Computed values

According to one-shot HSE06 on r²SCAN+rVV10 orbitals and geometries, a free-standing (110) film of 6 cation layers cut from tetragonal (P42/nmc) Hf0.5Zr0.5O2 (indexed on a 3.6 × 3.6 × 5.2 Å cell, Hf and Zr in alternate planes, with 2 HCl taken up on each face per 26 Å² cell) (remark: not checked against measurements; it may have no barrier to the lower form; sensitive to the arrangement of H; only metastable) has a ΔIP vs. bare film (bulk VBM reference, mean of both surfaces) of 0.72 eV.